Calculated properties

tetragonal terbium cobalt gallium germanide TbCoGa4Ge [P4/mmm, tetragonal] / DFT (r2SCAN) / volumetric mass density 7.89 g cm⁻³ / formation energy ΔE_cp relative to the most competing phases 37 meV per atom / total DOS at the Fermi energy 0.45 per eV per atom
cubic Sc-Ni compound ScNi3 [Pm-3m, cubic] / DFT (r2SCAN) / max. atomic moment 0.30 Bohr magnetons / volume magnetization μ_0M 0.15 T / unsigned degree of spin polarisation at E_F 78 % / lowest energy among non-FM spin configurations, referenced to FM 19 meV per magnetic atom
orthorhombic Rb-Au-Sn compound Rb3AuSn4 [Pmmn, orthorhombic] / DFT (r2SCAN) / volumetric mass density 4.85 g cm⁻³ / formation energy ΔE_cp relative to the most competing phases -46 meV per atom / cohesive energy (E_coh) 2.73 eV per atom
LiGaSe2 [Pna21] / DFT (r2SCAN) / rigidity modulus 19 GPa / Young's modulus 50 GPa
hexagonal Ta-Mn-Ru compound Ta2Mn3Ru [P63/mmc, hexagonal], j: 0.95, double counting: fixed, bands: pbesol, kelvin: 600 / PBEsol+DMFT at 600 K with J = 0.95 eV and a fixed double counting / magnetic-ion character at the poorer band edge in DMFT, set to 0 if gapless or if a wide band determines the gap 0.00 %
orthorhombic LiMgSbO4 [Imma, orthorhombic], (110) slab / r2SCAN+rVV10 / surface energy σ 1.23 J/m²
Na2MnTiS4 [P2/m], (010) surface / DFT (r2SCAN) / surface energy σ 0.47 J/m²
trigonal K3BrCl2 [P-3m1, trigonal] / hybrid DFT (HSE06) / calculated band gap 5.80 eV
orthorhombic SbAsSe3 [Pnma, orthorhombic] / derived from diffusion Monte Carlo on cohesion (with LDA's fixed nodes) and from the RPA on formation and cohesion (on r2SCAN's orbitals) / cohesive-energy deficit in the random-phase approximation (RPA) 0.05 eV per atom
tetragonal gadolinium cobalt carbide GdCoC [P42/mmc, tetragonal] / DFT (r2SCAN) / volume 15.7 Å³ per atom
rhombohedral potassium gadolinium sulfide KGdS2 [R-3m, rhombohedral] / DFT (r2SCAN) / volumetric mass density 4.08 g cm⁻³ / formation energy ΔE_cp relative to the most competing phases -201 meV per atom / cohesive energy (E_coh) 4.84 eV per atom
AgCdInPo3 [Cm] / r2SCAN+rVV10 / formation energy from the elements -0.18 eV per atom
hexagonal vanadium ruthenium nitride V2RuN [P63/mmc, hexagonal], (10-12) slab / DFT (r2SCAN) / WF 4.13 eV
monoclinic iron germanide Fe13Ge2 [C2/m, monoclinic], (112) slab / DFT (r2SCAN) / surface energy σ 2.26 J/m²
tetragonal Ni-Pd compound NiPd4 [I4/mmm, tetragonal] / DFT (r2SCAN) / formation energy from the elements -0.02 eV per atom
orthorhombic CdAlSbTe [Pmm2, orthorhombic] / DFT (r2SCAN) / formation energy from the elements -0.35 eV per atom
B10F12 [I41/a], (114) surface / r2SCAN+rVV10 / surface energy σ 0.16 J/m²
rhombohedral ordered Mg0.8Cd0.2S [R3m, rhombohedral] / GW (G0W0@r2SCAN) / calculated band gap 3.93 eV
cubic antiperovskite lithium oxychloride, (100) slab / DFT (r2SCAN) / surface energy σ 0.52 J/m²
orthorhombic yttrium iron germanide YFe4Ge2 [Pnnm, orthorhombic] / DFT (r2SCAN) / incompressibility 118 GPa
monoclinic nickel manganese oxide Ni2Mn3O8 [C2/m, monoclinic] / r2SCAN+U / formation energy from the elements -1.67 eV per atom
Ba2MgSi2O7 [P-421m] / derived from diffusion Monte Carlo on cohesion (with LDA's fixed nodes) and from the RPA on formation and cohesion (on r2SCAN's orbitals) / cohesive-energy deficit in the random-phase approximation (RPA) 0.25 eV per atom
Tc3Co [P63/mmc] / DFT (PBEsol) / rigidity modulus 164 GPa / Young's modulus 420 GPa
triclinic RuSi4P4 [P1, triclinic] / derived from r2SCAN and from AFQMC on cohesion (with the RPA's size correction) / E_coh/V (AFQMC) 0.2876 eV/Å³